Relaxed structures from a DFT study of these cases:
- pentakis(dimethylamido)tantalum adsorbed on a full inhibitor layer of aniline (bound by aniline → C6H6N* + ½ H2; 5.4 per nm²) on bare Cu(111)
- the reaction Ta(NMe2)5 → Ta(NMe2)4* + NMe2* (Ta(NMe2)5 = pentakis(dimethylamido)tantalum) at a full inhibitor layer of aniline (bound by aniline → C6H6N* + ½ H2; 5.4 per nm²) on bare Cu(111)
- the reaction [C6H5N]H* + Ta(NMe2)5 → [C6H5N]Ta(NMe2)4* + HNMe2 (Ta(NMe2)5 = pentakis(dimethylamido)tantalum) at a full inhibitor layer of aniline (bound by aniline → C6H6N* + ½ H2; 5.4 per nm²) on bare Cu(111)
- pentakis(dimethylamido)tantalum adsorbed on a full inhibitor layer of aniline (bound by aniline → C6H6N* + ½ H2; 5.4 per nm²), less one molecule per cell, on bare Cu(111)
- the reaction [C6H6N]* + Ta(NMe2)5 → NMe2* + [C6H6N]Ta(NMe2)4 (Ta(NMe2)5 = pentakis(dimethylamido)tantalum) at a full inhibitor layer of aniline (bound by aniline → C6H6N* + ½ H2; 5.4 per nm²), less one molecule per cell, on bare Cu(111)
- the reaction Ta(NMe2)5 → C10H29N5Ta* + H* (by C-H scission; Ta(NMe2)5 = pentakis(dimethylamido)tantalum) at a full inhibitor layer of aniline (bound by aniline → C6H6N* + ½ H2; 5.4 per nm²), less one molecule per cell, on bare Cu(111)

They can include metastable forms and reference structures, such as a clean host or a free molecule. Learned potentials proposed many of the starting structures, and made any amorphous part.

A slab (C58Cu108H78N13Ta), relaxed in r2SCAN+rVV10 with the first 54 atoms held:
258
Lattice="13.0813 0 0 -6.5407 11.3288 0 0 0 32.5" pbc="T T F"
Cu 2.907 0 6
Cu 7.267 0 6
Cu 11.628 0 6
Cu 0.727 1.259 6
Cu 5.087 1.259 6
Cu 9.448 1.259 6
Cu -1.454 2.518 6
Cu 2.907 2.518 6
Cu 7.267 2.518 6
Cu 0.727 3.776 6
Cu 5.087 3.776 6
Cu 9.448 3.776 6
Cu -1.454 5.035 6
Cu 2.907 5.035 6
Cu 7.267 5.035 6
Cu -3.634 6.294 6
Cu 0.727 6.294 6
Cu 5.087 6.294 6
Cu -1.454 7.553 6
Cu 2.907 7.553 6
Cu 7.267 7.553 6
Cu -3.634 8.811 6
Cu 0.727 8.811 6
Cu 5.087 8.811 6
Cu -5.814 10.07 6
Cu -1.453 10.07 6
Cu 2.907 10.07 6
Cu 1.454 0 8.056
Cu 5.814 0 8.056
Cu 10.174 0 8.056
Cu -0.727 1.259 8.056
Cu 3.634 1.259 8.056
Cu 7.994 1.259 8.056
Cu 1.454 2.518 8.056
Cu 5.814 2.518 8.056
Cu 10.174 2.518 8.056
Cu -0.727 3.776 8.056
Cu 3.634 3.776 8.056
Cu 7.994 3.776 8.056
Cu -2.907 5.035 8.056
Cu 1.454 5.035 8.056
Cu 5.814 5.035 8.056
Cu -0.727 6.294 8.056
Cu 3.634 6.294 8.056
Cu 7.994 6.294 8.056
Cu -2.907 7.553 8.056
Cu 1.454 7.553 8.056
Cu 5.814 7.553 8.056
Cu -5.087 8.811 8.056
Cu -0.727 8.811 8.056
Cu 3.634 8.811 8.056
Cu -2.907 10.07 8.056
Cu 1.454 10.07 8.056
Cu 5.814 10.07 8.056
Cu 6.567 1.201 10.11
Cu 10.877 1.217 10.06
Cu 2.186 1.286 10.128
Cu 0.01 2.484 10.092
Cu 4.361 2.493 10.086
Cu 8.737 2.522 10.111
Cu 6.5 3.738 10.1
Cu 2.181 3.795 10.1
Cu 10.899 3.756 10.101
Cu -0.041 5.04 10.146
Cu 4.324 5.003 10.131
Cu 8.739 5.004 10.121
Cu -2.225 6.243 10.148
Cu 2.174 6.331 10.112
Cu 6.562 6.28 10.085
Cu -0.006 7.52 10.084
Cu 4.365 7.541 10.056
Cu -4.349 7.557 10.148
Cu -2.182 8.795 10.086
Cu 2.173 8.827 10.054
Cu 6.54 8.759 10.135
Cu 4.335 10.037 10.089
Cu -4.342 10.065 10.103
Cu -0.038 10.068 10.13
Cu -6.525 11.319 10.084
Cu -2.213 11.301 10.141
Cu 2.162 11.277 10.134
Cu 11.642 2.414 12.041
Cu 7.253 4.948 12.04
Cu 5.107 6.27 12.035
Cu 0.729 8.747 12.007
Cu 5.092 11.291 12.035
Cu 5.138 1.217 12.069
Cu 9.451 1.202 12.069
Cu 7.296 2.447 12.092
Cu 2.979 2.64 12.147
Cu 0.703 3.728 12.065
Cu -1.455 7.47 12.05
Cu 2.989 7.724 12.053
Cu 5.164 8.826 12.15
Cu 7.279 10.031 12.052
Cu 2.86 0.105 12.181
Cu 0.713 1.241 12.239
Cu 5.133 3.75 12.24
Cu 2.813 5.196 12.159
Cu 0.66 6.281 12.233
Cu 9.386 6.295 12.216
Cu -3.578 8.852 12.17
Cu -1.455 10.025 12.235
Cu 9.453 3.687 12.266
Cu -1.477 4.912 12.298
Cu 7.262 7.487 12.268
Cu 0.762 11.27 12.288
N 3.76 8.846 13.529
H 3.228 9.714 13.547
N 3.898 3.444 13.81
N 1.856 6.073 13.821
N 1.853 0.834 13.851
N 10.496 4.231 13.92
N 8.344 6.925 13.897
N -2.607 9.526 13.852
H 11.484 1.681 13.959
H 3.463 4.343 14.015
H 7.178 4.463 13.957
H 2.298 6.975 13.985
H 0.37 9.416 14.047
N 0.833 10.327 13.991
H 2.297 1.707 14.122
H -1.346 7.123 14.099
H 7.188 9.748 14.113
H -3.07 10.387 14.139
H -4.296 7.778 14.233
H 4.972 1.003 14.335
H 10.088 5.094 14.274
H 4.931 6.549 14.291
H 0.681 3.711 14.409
H 8.338 1.371 14.761
C 4.107 8.474 14.832
C 11.253 2.114 14.939
C 7.411 4.905 14.931
C 1.466 0.203 15.033
C 10.734 3.414 15.03
C 7.998 6.173 15.02
C -1.645 7.597 15.04
C -2.282 8.845 15.029
C 4.212 2.897 15.053
C 1.5 5.595 15.082
C 4.695 7.232 15.111
C -5.683 10.272 15.051
C 4.755 1.618 15.21
C 0.916 4.339 15.272
C 1.045 10.737 15.262
C 8.072 0.697 15.572
H 3.468 10.323 15.723
H 11.919 0.35 15.939
H 6.69 3.172 15.931
C 3.862 9.334 15.913
C 11.501 1.341 16.059
C 7.129 4.152 16.052
H 3.541 4.643 16.114
H 2.191 7.363 16.099
H 0.438 8.849 16.136
C 3.96 3.652 16.212
H -0.912 5.956 16.184
C 1.759 6.379 16.221
C -1.385 6.926 16.223
H 6.588 8.685 16.21
C 7.048 9.66 16.241
C 1.711 0.819 16.273
H 2.189 1.789 16.294
C 10.448 3.884 16.325
C 8.271 6.655 16.313
C -2.645 9.387 16.275
H -3.166 10.334 16.307
H 10.033 4.876 16.438
C 4.958 6.846 16.414
H -4.349 7.626 16.42
C 0.758 9.861 16.352
C 5.027 1.124 16.474
C 0.633 3.883 16.548
H 5.438 0.131 16.572
H 5.405 5.88 16.594
H 0.183 2.911 16.667
C 8.11 1.132 16.877
H 8.38 2.16 17.071
C 4.12 8.937 17.216
C 11.247 1.839 17.335
C 7.4 4.647 17.323
C 10.714 3.121 17.449
C 7.97 5.909 17.443
C -1.74 7.48 17.449
C 1.343 0.209 17.462
C 4.254 3.162 17.469
C 1.483 5.911 17.495
C 4.655 7.684 17.483
C -2.377 8.716 17.457
C -5.802 10.286 17.462
C 4.791 1.888 17.612
C 0.818 10.288 17.648
C 0.917 4.654 17.671
C 7.745 0.295 17.962
H 3.923 9.638 18.028
H 11.529 1.257 18.206
H 7.153 4.04 18.184
H 4.067 3.8 18.328
H 1.705 6.55 18.345
H 1.528 0.734 18.397
H 10.508 3.546 18.429
H 8.2 6.327 18.419
H -1.539 6.938 18.367
H -2.717 9.156 18.388
H 0.537 9.595 18.434
H 6.978 9.805 18.386
H 4.866 7.374 18.501
H 5.057 1.485 18.584
H 0.674 4.277 18.66
Cu 9.501 0.223 18.872
H 7.357 0.761 18.873
H -1.243 10.495 19.401
H 8.275 3.158 19.678
H 3.623 2.137 19.936
H 6.446 4.92 19.889
H 12.507 0.79 20.294
H -2.583 11.173 20.331
N 10.487 0.088 20.443
C -1.626 10.657 20.413
H 11.259 2.037 20.451
H 2.669 3.495 20.525
H 5.243 9.711 20.453
H 1.103 10.512 20.494
C 8.129 2.962 20.745
H 3.52 9.377 20.68
C 11.526 1.024 20.768
H 2.132 1.826 20.833
C 3.008 2.483 20.773
H 8.404 1.917 20.927
C 6.381 4.646 20.947
H -1.802 9.676 20.872
C 4.308 10.103 20.906
N 5.864 0.097 21.207
N 6.758 3.253 21.158
H 8.828 3.597 21.304
H 5.36 4.824 21.286
C 0.577 10.711 21.434
H 7.054 5.307 21.508
H 11.717 1.057 21.86
Ta 5.61 1.886 21.943
H 0.38 9.758 21.94
N 3.755 2.475 22.029
H 4.473 10.088 22.004
H 1.266 11.296 22.05
H 2.64 3.983 22.982
C 2.967 2.95 23.151
H 2.069 2.335 23.28
N 6.251 1.788 23.789
H 7.537 3.443 23.803
H 5.1 0.048 24.094
H 3.553 2.917 24.069
C 7.265 2.601 24.437
C 5.844 0.656 24.612
H 8.169 2.012 24.641
H 6.702 0.016 24.851
H 6.896 2.989 25.394
H 5.404 1.002 25.555

A slab (C58Cu108H78N13Ta), relaxed in r2SCAN+rVV10 with the first 54 atoms held:
258
Lattice="13.0813 0 0 -6.5407 11.3288 0 0 0 32.5" pbc="T T F"
Cu 2.907 0 6
Cu 7.267 0 6
Cu 11.628 0 6
Cu 0.727 1.259 6
Cu 5.087 1.259 6
Cu 9.448 1.259 6
Cu -1.454 2.518 6
Cu 2.907 2.518 6
Cu 7.267 2.518 6
Cu 0.727 3.776 6
Cu 5.087 3.776 6
Cu 9.448 3.776 6
Cu -1.454 5.035 6
Cu 2.907 5.035 6
Cu 7.267 5.035 6
Cu -3.634 6.294 6
Cu 0.727 6.294 6
Cu 5.087 6.294 6
Cu -1.454 7.553 6
Cu 2.907 7.553 6
Cu 7.267 7.553 6
Cu -3.634 8.811 6
Cu 0.727 8.811 6
Cu 5.087 8.811 6
Cu -5.814 10.07 6
Cu -1.453 10.07 6
Cu 2.907 10.07 6
Cu 1.454 0 8.056
Cu 5.814 0 8.056
Cu 10.174 0 8.056
Cu -0.727 1.259 8.056
Cu 3.634 1.259 8.056
Cu 7.994 1.259 8.056
Cu 1.454 2.518 8.056
Cu 5.814 2.518 8.056
Cu 10.174 2.518 8.056
Cu -0.727 3.776 8.056
Cu 3.634 3.776 8.056
Cu 7.994 3.776 8.056
Cu -2.907 5.035 8.056
Cu 1.454 5.035 8.056
Cu 5.814 5.035 8.056
Cu -0.727 6.294 8.056
Cu 3.634 6.294 8.056
Cu 7.994 6.294 8.056
Cu -2.907 7.553 8.056
Cu 1.454 7.553 8.056
Cu 5.814 7.553 8.056
Cu -5.087 8.811 8.056
Cu -0.727 8.811 8.056
Cu 3.634 8.811 8.056
Cu -2.907 10.07 8.056
Cu 1.454 10.07 8.056
Cu 5.814 10.07 8.056
Cu 2.167 8.827 10.049
Cu 6.571 1.199 10.114
Cu 10.872 1.212 10.061
Cu 2.186 1.284 10.117
Cu 0.004 2.479 10.084
Cu 4.365 2.487 10.085
Cu 8.737 2.518 10.115
Cu 6.503 3.733 10.103
Cu 2.181 3.788 10.093
Cu 10.894 3.752 10.1
Cu -0.047 5.034 10.137
Cu 4.324 4.995 10.127
Cu 8.734 5 10.122
Cu -2.23 6.238 10.143
Cu 2.171 6.328 10.102
Cu 6.56 6.272 10.086
Cu -0.013 7.512 10.072
Cu 4.362 7.534 10.054
Cu -4.35 7.555 10.146
Cu 6.538 8.749 10.127
Cu -2.18 8.794 10.08
Cu 4.332 10.033 10.085
Cu -4.343 10.064 10.095
Cu -0.033 10.076 10.139
Cu -6.529 11.314 10.078
Cu -2.213 11.298 10.137
Cu 2.16 11.275 10.147
Cu 11.638 2.412 12.038
Cu 0.701 3.726 12.05
Cu 5.1 6.26 12.032
Cu -1.464 7.466 12.041
Cu 2.972 7.725 12.043
Cu 0.702 8.737 11.998
Cu 7.276 10.025 12.035
Cu 5.091 11.289 12.034
Cu 5.148 1.206 12.069
Cu 9.454 1.205 12.083
Cu 7.303 2.445 12.104
Cu 2.988 2.639 12.143
Cu 7.253 4.941 12.057
Cu 2.808 5.185 12.142
Cu 5.158 8.818 12.136
Cu 2.859 0.111 12.169
Cu 0.713 1.244 12.212
Cu 5.144 3.736 12.24
Cu 0.655 6.278 12.214
Cu 9.375 6.292 12.217
Cu -3.579 8.855 12.158
Cu -1.444 10.023 12.233
Cu 9.454 3.692 12.275
Cu -1.478 4.911 12.295
Cu 7.251 7.479 12.264
Cu 0.78 11.267 12.357
N 3.738 8.865 13.499
H 3.213 9.739 13.498
N 1.84 0.863 13.828
N 3.919 3.45 13.81
N 1.863 6.06 13.794
N -2.621 9.551 13.828
N 10.509 4.259 13.925
N 8.319 6.919 13.9
H 2.311 6.962 13.948
H 11.612 1.755 13.967
H 3.485 4.357 13.985
H 7.139 9.791 14.032
H 2.289 1.73 14.114
H 7.096 4.48 14.07
H -1.424 7.117 14.059
H 0.492 9.489 14.142
H -3.071 10.418 14.117
N 0.872 10.437 14.127
H -4.313 7.776 14.213
H 10.082 5.113 14.279
H 4.897 6.58 14.331
H 0.685 3.712 14.442
H 5.026 1.04 14.455
C 4.069 8.519 14.812
C 11.3 2.152 14.939
C 1.44 0.216 14.992
H 8.251 1.509 14.958
C 10.74 3.433 15.031
C 7.36 4.946 15.025
C -1.684 7.607 15.003
C -2.287 8.871 15.001
C -5.715 10.288 14.98
C 4.189 2.935 15.078
C 1.466 5.629 15.057
C 7.977 6.204 15.052
C 4.649 7.282 15.13
C 4.739 1.668 15.3
C 0.886 4.377 15.283
C 1.009 10.838 15.405
H 3.414 10.388 15.64
C 7.993 0.812 15.752
H 11.916 0.362 15.929
C 3.805 9.406 15.866
H 2.118 7.45 16.005
C 11.489 1.349 16.052
H 6.624 3.272 16.116
H 3.467 4.71 16.054
H -0.988 5.943 16.133
H 6.561 8.668 16.098
C 1.686 0.803 16.245
C 3.871 3.718 16.201
C 7.087 4.247 16.188
C 1.691 6.468 16.164
C -1.423 6.93 16.18
H 0.366 8.942 16.235
C 7.029 9.638 16.15
H 2.152 1.778 16.289
C 10.397 3.876 16.322
C 8.284 6.729 16.32
C -2.6 9.431 16.251
H -3.09 10.394 16.285
H 9.961 4.859 16.439
C 4.894 6.931 16.447
H -4.311 7.692 16.379
C 0.694 9.946 16.478
C 4.935 1.209 16.595
C 0.567 3.978 16.571
H 5.362 0.229 16.742
H 0.116 3.009 16.723
H 5.343 5.972 16.66
C 8.024 1.21 17.064
C 4.04 9.043 17.182
C 11.145 1.806 17.319
H 8.287 2.232 17.291
C 1.359 0.14 17.415
C 10.606 3.084 17.44
C 7.393 4.786 17.434
C 1.38 6.06 17.446
C -1.721 7.505 17.412
C -2.306 8.764 17.429
C -5.779 10.215 17.386
C 4.064 3.252 17.484
C 7.992 6.04 17.486
C 4.575 7.798 17.488
C 4.598 1.987 17.696
C 0.812 4.81 17.659
C 0.731 10.348 17.784
H 3.806 9.755 17.973
C 7.689 0.336 18.131
H 11.277 1.167 18.187
H 3.789 3.893 18.312
H 7.176 4.226 18.338
H 1.558 6.745 18.27
H -1.506 6.967 18.328
H 7.046 9.679 18.293
H 1.602 0.616 18.358
H 10.311 3.466 18.414
H 8.254 6.491 18.438
H -2.555 9.235 18.373
H 4.772 7.514 18.517
H 0.414 9.655 18.558
H 4.77 1.616 18.7
H 0.525 4.5 18.654
H 7.305 0.788 19.059
Cu 9.254 0.064 19.315
H 1.122 2.383 19.489
H -4.056 10.153 19.521
H 2.989 5.222 19.704
H 5.478 10.352 19.671
H -1.729 10.992 19.703
H -0.315 1.376 19.774
H -0.379 3.133 20.034
H 5.202 3.979 19.969
C 0.243 2.24 20.143
C 4.955 10.215 20.621
C -4.229 10.461 20.555
C 2.735 4.887 20.715
H 4.646 9.149 20.668
H -5.28 10.729 20.659
C -1.955 11.242 20.745
H 1.653 4.768 20.768
N 3.87 11.151 20.753
N 3.178 0.253 20.908
H 5.235 0.74 21.038
N 3.41 3.636 21.045
C 4.862 3.763 20.987
H -4.021 9.605 21.208
H 5.351 2.843 21.317
H 3.035 5.673 21.418
H 5.696 10.339 21.442
H -1.702 10.375 21.368
N 0.638 2.045 21.54
Ta 2.555 1.968 21.607
H 5.195 4.574 21.644
H 11.847 1.237 22.001
C 3.213 10.945 22.022
H 2.772 9.933 22.143
H 8.948 0.343 22.167
C -0.492 1.915 22.443
H -0.978 2.888 22.584
H 3.919 11.06 22.871
H -0.159 1.544 23.412
N 3.017 1.836 23.504
H -3.6 11.063 23.585
H 3.211 3.914 23.789
C 3.151 0.584 24.234
C 3.298 2.986 24.353
H 4.166 0.475 24.635
H 4.312 2.923 24.767
H 2.454 0.553 25.079
H 2.596 3.026 25.194

A slab (C48Cu108H48N8), relaxed in r2SCAN+rVV10 with the first 54 atoms held:
212
Lattice="13.0813 0 0 -6.5407 11.3288 0 0 0 27.5" pbc="T T F"
Cu 2.907 0 6
Cu 7.267 0 6
Cu 11.628 0 6
Cu 0.727 1.259 6
Cu 5.087 1.259 6
Cu 9.448 1.259 6
Cu -1.454 2.518 6
Cu 2.907 2.518 6
Cu 7.267 2.518 6
Cu 0.727 3.776 6
Cu 5.087 3.776 6
Cu 9.448 3.776 6
Cu -1.454 5.035 6
Cu 2.907 5.035 6
Cu 7.267 5.035 6
Cu -3.634 6.294 6
Cu 0.727 6.294 6
Cu 5.087 6.294 6
Cu -1.454 7.553 6
Cu 2.907 7.553 6
Cu 7.267 7.553 6
Cu -3.634 8.811 6
Cu 0.727 8.811 6
Cu 5.087 8.811 6
Cu -5.814 10.07 6
Cu -1.453 10.07 6
Cu 2.907 10.07 6
Cu 1.454 0 8.055
Cu 5.814 0 8.055
Cu 10.174 0 8.055
Cu -0.727 1.259 8.055
Cu 3.634 1.259 8.055
Cu 7.994 1.259 8.055
Cu 1.454 2.518 8.055
Cu 5.814 2.518 8.055
Cu 10.174 2.518 8.055
Cu -0.727 3.776 8.055
Cu 3.634 3.776 8.055
Cu 7.994 3.776 8.055
Cu -2.907 5.035 8.055
Cu 1.454 5.035 8.055
Cu 5.814 5.035 8.055
Cu -0.727 6.294 8.055
Cu 3.634 6.294 8.055
Cu 7.994 6.294 8.055
Cu -2.907 7.553 8.055
Cu 1.454 7.553 8.055
Cu 5.814 7.553 8.055
Cu -5.087 8.811 8.055
Cu -0.727 8.811 8.055
Cu 3.634 8.811 8.055
Cu -2.907 10.07 8.055
Cu 1.454 10.07 8.055
Cu 5.814 10.07 8.055
Cu 6.556 1.219 10.084
Cu 10.883 1.21 10.063
Cu 2.171 1.291 10.126
Cu -0.013 2.479 10.115
Cu 4.349 2.509 10.08
Cu 8.736 2.53 10.094
Cu 10.906 3.743 10.126
Cu 2.176 3.799 10.105
Cu 6.495 3.756 10.098
Cu -0.032 5.05 10.144
Cu 4.323 5.011 10.132
Cu 8.747 4.998 10.128
Cu -2.213 6.239 10.142
Cu 2.182 6.331 10.118
Cu 6.567 6.279 10.091
Cu -4.349 7.546 10.147
Cu 0.02 7.544 10.128
Cu 4.372 7.542 10.055
Cu -2.188 8.786 10.073
Cu 2.173 8.822 10.074
Cu 6.55 8.757 10.134
Cu -0.042 10.042 10.105
Cu 4.338 10.04 10.106
Cu -4.35 10.067 10.102
Cu -2.218 11.312 10.118
Cu 2.151 11.273 10.081
Cu 6.529 11.316 10.117
Cu 9.388 1.18 12.005
Cu 5.104 1.253 12.049
Cu 5.125 6.264 12.042
Cu -1.446 7.473 12.043
Cu 11.594 2.354 12.112
Cu 7.289 2.475 12.065
Cu 0.704 3.717 12.065
Cu 7.273 4.942 12.063
Cu 3.027 7.72 12.063
Cu 0.791 8.809 12.12
Cu 5.195 8.806 12.142
Cu 7.273 10.031 12.061
Cu 0.663 11.304 12.143
Cu 5.019 11.278 12.147
Cu 2.859 0.109 12.164
Cu 0.711 1.228 12.241
Cu 2.985 2.659 12.157
Cu 5.139 3.772 12.246
Cu 2.827 5.194 12.176
Cu 0.683 6.295 12.241
Cu 9.407 6.266 12.214
Cu -3.599 8.825 12.159
Cu -1.527 10.041 12.151
Cu 9.479 3.685 12.318
Cu -1.443 4.902 12.28
Cu 7.284 7.465 12.288
N 3.838 8.805 13.559
H 3.353 9.701 13.594
N 0.612 10.14 13.723
N 1.903 0.85 13.831
N 3.967 3.432 13.834
N 1.905 6.092 13.815
N -2.611 9.484 13.816
N 8.397 6.874 13.902
N -2.389 4.325 13.97
H 2.326 7.009 13.962
H -0.18 9.545 13.97
H 2.363 1.719 14.097
H -0.725 2.131 14.129
H 3.504 4.308 14.072
H 7.27 4.394 14.076
H -1.418 7.041 14.05
H 7.243 9.766 14.111
H -3.054 10.35 14.114
Cu 10.253 0.986 14.166
H -4.252 7.742 14.212
H 5.199 1.044 14.256
H 8.025 1.264 14.293
H -2.849 5.162 14.323
H 4.991 6.482 14.286
H 0.85 3.708 14.472
C 4.245 8.434 14.848
C 1.131 10.568 14.931
C 1.585 0.195 15.023
C 11.662 2.281 14.963
C 7.537 4.859 15.031
C -1.613 7.563 14.993
C -2.215 8.827 14.99
C -5.571 10.27 15.046
C 8.235 0.533 15.078
C 4.354 2.869 15.056
C 10.968 3.523 15.064
C 1.61 5.618 15.097
C 8.105 6.139 15.059
C 4.81 7.179 15.109
C 4.973 1.62 15.159
C 1.07 4.351 15.324
H 3.691 10.302 15.755
C 4.07 9.303 15.934
H 12.331 0.503 15.981
H 0.523 8.801 15.987
C 11.798 1.438 16.088
H 6.865 3.158 16.128
H -0.818 5.948 16.139
H 2.306 7.411 16.062
C 0.982 9.777 16.08
C 4.092 3.568 16.248
C 7.3 4.145 16.195
H 3.622 4.54 16.195
C 1.89 6.424 16.214
C -1.267 6.93 16.177
H 6.755 8.665 16.217
C -2.443 9.431 16.237
C 7.22 9.638 16.241
C 1.897 0.789 16.257
H 2.383 1.755 16.269
C 8.419 6.668 16.323
H -2.916 10.402 16.27
C 8.588 0.995 16.353
C 5.303 1.096 16.4
C 10.562 3.908 16.353
C 5.103 6.788 16.405
H -4.199 7.643 16.384
H 5.779 0.128 16.454
H 8.898 2.024 16.459
H 10.081 4.867 16.476
C 0.832 3.913 16.617
H 5.524 5.81 16.577
H 0.423 2.929 16.775
C 4.351 8.902 17.23
C 11.353 1.844 17.338
C 1.374 10.241 17.322
C 7.594 4.695 17.44
C -1.495 7.545 17.403
C -2.082 8.805 17.419
C 1.587 0.162 17.454
C 8.467 0.184 17.469
C 4.418 3.036 17.483
C 10.778 3.106 17.463
C 1.655 5.978 17.502
C 8.152 5.967 17.49
C 4.855 7.633 17.481
C -5.564 10.243 17.459
C 5.027 1.79 17.572
C 1.118 4.714 17.716
H 4.186 9.602 18.042
H 11.488 1.196 18.195
H 1.236 9.601 18.187
H 7.388 4.133 18.344
H 1.893 6.629 18.336
H -1.219 7.04 18.321
H 8.753 0.559 18.445
H 1.837 0.66 18.385
H 10.456 3.467 18.433
H 4.195 3.611 18.376
H 8.405 6.422 18.442
H -2.278 9.312 18.359
H 7.278 9.738 18.388
H 5.291 1.361 18.531
H 5.08 7.31 18.49
H 0.926 4.35 18.719
